cubic cesium telluride (Cs2Te) (Fm-3m); r²SCAN+rVV10; incompressibility 12 GPa
1T-niobium ditelluride; r²SCAN+rVV10; incompressibility 33 GPa
triclinic Sm3AuO6 (P-1); DFT (r2SCAN); incompressibility 142 GPa
trigonal Pt3Bi4Te2 (P31m); r²SCAN+D4; incompressibility 50 GPa
W5Se2 (I4/mmm); r²SCAN+rVV10; incompressibility 114 GPa
cubic Zn2Ni3SbO8 (P4_332); DFT (r2SCAN); incompressibility 179 GPa
CrB-type CaSi (Cmcm); DFT (r2SCAN); incompressibility 57 GPa
Pd2Se (Pnma); r²SCAN+rVV10; incompressibility 124 GPa